Simulation summary

Compound & Symmetry & Case & Functional & Remark & Result \\
\hline
amorphous phase of In-Ga-Zn-O with 1:3:6 cation stoichiometry & - & O atom (bonded to 1 In, 1 Ga and 1 Zn; 3.79 Å from the defect) at interstitial H (charge -1; as H on metal; nearest metals Zn at 1.7 Å, Zn at 1.7 Å, Zn at 3.1 Å, Zn at 3.1 Å and Zn at 3.3 Å) & r2SCAN & such values missed their lab check; a learned potential made the glass; usually not the lowest form at this charge & C_Q(¹⁷O) 5.47 MHz; quadrupole asymmetry parameter η 0.26 \\
amorphous ternary oxide containing indium and gallium in a mole ratio of 2 to 1 & - & O atom (neighbours In at 2.10 Å (which has 6 O), In at 2.18 Å (6 O), In at 2.20 Å (4 O), In at 2.22 Å (6 O); 2.53 Å from the defect) at interstitial H (charge -1; as H on metal; nearest metals In at 1.8 Å, In at 2.3 Å, Ga at 2.5 Å, In at 3.2 Å and Ga at 3.5 Å) & r2SCAN & not checked against measurements; a learned potential made the glass; usually not the lowest form at this charge; without the cell's charged background, about 0.2 eV higher per unit of positive charge; with the core hole its sign may differ & initial-state contribution to the O 1s binding energy shift from the average over O atoms in the defect-free film -0.57 eV; initial-state ΔBE(O 1s) vs. the same atom without the defect -0.58 eV \\
a 4-atom Zn cluster on α-cristobalite SiO2(101) with 4.9 F per nm² & - & unreacted with the surface & r2SCAN+rVV10 & this method missed its lab check; the flat form may be barely stable, or a saddle; the flat form isn't level & energy of the heaped or upright form relative to the flat-lying form -0.58 eV \\
adsorbed atomic O on (211)-oriented iridium precovered with 1.6 × 10¹⁴ EtCp ligands/cm² & - & 1.82 nm² cell & rev-vdW-DF2 & - & smallest bond length between O of the adsorbate and Ir of the surface 1.92 angstrom \\
reaction Al(CH3)2Cl* → Al(CH3)Cl* + CH3* on Al-terminated Al3Ta(110) precovered with 8.6 CH3 per nm² & - & 1.4 nm² cell & RPBE//rev-vdW-DF2 & the layer has a lower arrangement that the search missed; the layer rearranges into a higher form than its reference, and a lower one may exist; the clean surface was searched harder than the layer; it binds differently on the clean surface; the clean surface's value is doubtful & change in apparent activation energy relative to the clean surface, both measured from the gas phase 4.81 eV \\
zircon-type ZrSiO4 & - & complex of hydrogen at an interstitial site and an oxygen vacancy (H(i)–V(O)), charge -2, spin 1/2, about C1 symmetry, nucleus: Zr with 1 H at 1.87 Å and 6 O at 2.23 to 2.66 Å, with the most spin & HSE06 & hardly checked against measurements for such a metal; much of the isotropic part may be the PAW potential's error; the isotropic part is numerically unsure by about 3 MHz; the orbital term is left out, and may be large; the isotropic part lacks core polarization & ⁹¹Zr Fermi contact term A_iso 65.6 MHz \\
reaction Si2H6* → 2 SiH3* on Si-terminated NbSi2(10-12) precovered with 13.7 Si per nm² & - & 1.53 nm² cell & r2SCAN+rVV10//rev-vdW-DF2 & not checked against measurements; the layer has a lower arrangement that the search missed & surface reaction energy ΔE, each adsorbate in its own cell -1.22 eV \\
reaction Ta((CH3)3CN)(N(CH3)2)2(NH)* → Ta((CH3)3CN)(N(CH3)2)(NH)* + N(CH3)2* on N-terminated ε-TaN(10-11) & - & - & harmonic transition-state theory on RPBE//rev-vdW-DF2 & - & log10 of the forward rate coefficient in s⁻¹ at 200 °C 1.1; log10 of the forward rate coefficient in s⁻¹ at 300 °C 3.0; log10 of the forward rate coefficient in s⁻¹ at 400 °C 4.3; lg(k_rev/s⁻¹) at 300 °C, site-normalised, unit coverages -10.8 \\
4H-silicon carbide & - & substitutional rhenium on the silicon site (Re(Si)), 4H polytype, charge +1, spin 1, on the quasi-cubic site of Si, about C3v symmetry & PBEsol on HSE06 geometries & - & spin population summed over all C atoms 0.39 electrons; spin population summed over all Re atoms 1.25 electrons; spin population summed over all Si atoms 0.36 electrons \\
reaction Cu(P(CH3)3)(acac)* → Cu(CH3C(O)CHC(CH2)O)(P(CH3)3)* + H* on Al-terminated θ-CuAl2(001) precovered with 5.5 CH3 per nm² & - & 1.83 nm² cell, acac: acetylacetonate & harmonic transition-state theory on RPBE//rev-vdW-DF2 & the surface itself rearranges; the layer rearranges into a higher form than its reference, and a lower one may exist; may be too fast, as any rise to the separated fragments isn't counted & log10(s_r) at 300 °C, with s_r the reactive sticking coefficient without blocking by the layer -24.1 \\
antimonselite (antimony triselenide) & - & substitutional iodine on the selenium site (I(Se)), on the 4c site with 3 Sb neighbours at a mean 2.76 Å, with the pure elements as reservoirs & HSE06 & a lower state may be missing; not checked against measurements & defect formation energy at mid-gap 0.16 eV; preferred defect charge q with the electron chemical potential at mid-gap 1 e; formation energy at the VBM for charge state +1 -0.56 eV; formation energy at the VBM for charge state -1 1.91 eV \\
amorphous ternary oxide containing indium and gallium in a mole ratio of 1 to 5 & - & O atom (bonded to 3 Ga; 2.44 Å from the defect) at an O vacancy with one H 4.1 Å away (charge +1; as H on metal; the missing O was bonded to 3 Ga; the metals nearest to the vacant site are Ga at 2.2 Å, Ga at 2.6 Å, Ga at 2.9 Å, Ga at 3.1 Å and Ga at 3.1 Å) & LAK on r2SCAN geometries & such values missed their lab check; a learned potential made the glass & C_Q(¹⁷O) 5.98 MHz \\
amorphous ternary oxide containing indium and gallium in a mole ratio of 1 to 1 & - & O atom (neighbours In at 2.09 Å (which has 6 O), In at 2.18 Å (5 O), In at 2.23 Å (6 O); 3.17 Å from the defect) at an O vacancy holding one H (charge -1; as H on metal; the missing O was bonded to 2 In and 1 Ga; nearest metals Ga at 1.9 Å, In at 2.3 Å, In at 2.5 Å, In at 3.6 Å and Ga at 3.7 Å) & HSE06 ΔSCF on r2SCAN geometries & not checked against measurements; a learned potential made the glass; it may ionize in a larger cell; metals trap two of the electrons, and in HSE06 such forms are almost never as stable as charge +1; without the cell's charged background, about 0.2 eV higher per unit of positive charge & O 1s core-level binding energy shift relative to the O average in the defect-free film -1.39 eV \\
bare GaAs(110) & - & N atom (bonded to H and 2 Si, and to Ga of the surface) of intact adsorbed SiMe3(NHSiMe3), coverage 0.74 per nm² & HSE06 ΔSCF on r2SCAN+rVV10 geometries & its lab check passed, but had no case like this & N 1s core-level binding energy (CLBE, from the surface's pre-adsorption vacuum level, aligned to one measured peak) 403.70 eV \\
Y-Ta co-doped Pbcn HfO2 (6.25 cat.% Y, 6.25 cat.% Ta) & - & clamped to the polar phase's (001) plane at 0% biaxial strain, in its own lowest orientation, one quasi-random Hf28Y2Ta2O64 cell & PBEsol & not checked against measurements & smallest of the three pseudocubic lattice parameters 5.029 angstrom; intermediate pseudocubic lattice constant 5.235 angstrom; longest pseudocubic lattice constant 5.627 angstrom \\
GaN(0001), with three Cl for every four top Ga atoms & - & recoil ejection of GaCl from the surface, kick along the outward normal to the group GaCl as a whole with ligands that it shared with its neighbours, which has 3 Ga-N, 1 Ga-Cl and 1 Cl-Ga bonds to the surface and whose Ga lies 2.12 Å below the highest atom, 1.05 nm² cell at 0 K, one trajectory after a recoil of 8.724 eV & r2SCAN molecular dynamics & may be off, as the trajectory didn't conserve energy well & polar ejection angle θ of GaCl3 at the moment of escape 40 °; E_trans,∥(GaCl3) on clearing the surface 0.31 eV; rotation-vibration kinetic energy of the GaCl3 fragment as it breaks free of the surface 0.92 eV; slab KE as the GaCl3 fragment clears the surface 0.83 eV; max. displacement in the slab as the GaCl3 group gets clear 1.28 angstrom \\
NiSi(010) surface step CH3I(ad) → CH3(ad) + I(ad) (Ni/Si-terminated, cell edges b < a < c) & - & - & optB88-vdW//rev-vdW-DF2 & not checked against measurements & surface reaction energy ΔE, each adsorbate in its own cell -1.77 eV \\
WSi2 & I4/mmm & S migration by the interstitial mechanism & PBEsol on rescaled r2SCAN geometries & not checked against measurements & classical energy barrier to three-dimensional migration (no ZPE) 1.96 eV; ZPE-corrected 3D migration barrier (ZPE from r2SCAN) 1.92 eV \\
purple plague & Fm-3m & freestanding 1.49-nm-thick (110)-oriented thin film, 7 atomic layers, 300 K, current along [001] & r2SCAN & not checked against measurements & ballistic conductance per unit width for a Fermi level shift of -0.2 eV 13.4 G₀/nm; ballistic conductance per unit width for a Fermi level shift of -0.1 eV 13.0 G₀/nm; ballistic conductance per unit width for a Fermi level shift of +0.1 eV 11.4 G₀/nm; ballistic conductance per unit width for a Fermi level shift of +0.2 eV 9.81 G₀/nm \\
hydroxylated monoclinic HfO2(001), with 7.6 bridging OH per nm² & - & surface Hf atom (bonded to 6 O, and to F of the adsorbate; 1.0 Å below the adsorbate-free surface's top heavy atom; Hf-O 2.00 to 2.36 Å, Hf-adsorbate F 1.97 Å) beside reacted NF3 (split into NO (with O from the slab, on O) and 3 × F (on Hf)), coverage 0.95 per nm² & r2SCAN ΔSCF on r2SCAN+rVV10 geometries & its lab check passed, but had no case like this; its calibration, in a metal, may not carry over; other products may be lower; less sure for a transition metal in a compound & Hf 4f7/2 core-level binding energy (CLBE, from the surface's pre-adsorption vacuum level, aligned to one measured peak) 21.28 eV \\
the reaction AlH2Br* → AlH2* + Br* on Al-terminated D023-ZrAl3(110) & - & - & r2SCAN+rVV10//rev-vdW-DF2 & the same calculation in rev-vdW-DF2 missed its lab check & activation barrier relative to the adsorbed reactant 0.29 eV; E_TS relative to the gas-phase reactant -2.16 eV \\
an interstitial O2 molecule in amorphous In2O3 & - & mean over sites beside voids & HISS & a learned potential made the glass; not checked against measurements; it may sooner change its charge at most sites; a lower hop is often missed; one hop doesn't show how mobile it is; the sites that gave a value needn't be typical & lowest single-hop diffusion barrier for O2 (q = 0) 1.53 eV \\
SrF2 & Fm-3m & fluorite-type structure, in tension along [100], other stresses relaxed & r2SCAN & past the first instability in r2SCAN & minimum phonon frequency over q-points commensurate with a small supercell at a tensile strain of 17.5% (excluding acoustic modes at Γ, imaginary given as negative) -2.16 THz; minimum phonon frequency over q-points commensurate with a small supercell at a tensile strain of 27.5% (excluding acoustic modes at Γ, imaginary given as negative) -5.16 THz; minimum phonon frequency over q-points commensurate with a small supercell at a tensile strain of 42.5% (excluding acoustic modes at Γ, imaginary given as negative) -7.34 THz \\
threefold-coordinated C adatom atop a second-layer C, bonded to three Si and carrying a dangling bond, near the SiO2/4H-SiC interface on the polar faces & - & 0.5 Å into the amorphous SiO2 from interface 1, the Si face, (0001), of 4H-SiC against SiO2, total charge 0, reaction: C• + HF → C-F + H & r2SCAN+rVV10 & one path at one site in one model; a route with other bond changes is lower; the released atom ends up bonded, not free; an end point may not be fully relaxed; more than one step, with one saddle converged; not checked against measurements & ΔE_TS vs. DB⁰ + HF(g) 1.04 eV \\